{"compound": "H_i point defect near the interface of a-Al2O3 on a-Si3N4", "system": "2.4 Å into the amorphous Si3N4 from interface 2, bonded to 1 N at charge +1, bonded to 1 Si at charge -1", "method": "HISS", "remark": "one site in one model; not converged with the cell's size; its depth differs with its charge; the same calculation in HSE06 missed its lab check", "Et − Ev (+1/-1), a-Si3N4 [eV]": 3.01}
{"compound": "O vacancy near the interface of SiO2 on Si3N4 (model 2)", "system": "5.4 Å into the amorphous SiO2 from interface 1, at a site bonded to 2 Si", "method": "r²SCAN", "remark": "one site in one model; one charge is only metastable; the carrier is trapped on other atoms nearby; its rebonding leaves an atom further out short of a bond; the same calculation in HSE06 missed its lab check", "Et − Ev (+1/0), a-Si3N4 [eV]": -0.74}